At the r2SCAN meta-GGA level, the YScIn$_{2}$N$_{4}$(010) surface (#11) (5.0 Å thick layer) shows a surface energy of 2.13 J/m².